Mo2Ca3O7 (Cc) / HSE06 / maximum absolute site-projected moment within Mo spheres: 1.00 μB
Ti2NiCaO6 (C2/c) / HSE06 / maximum absolute site-projected moment within Ni spheres: 1.70 μB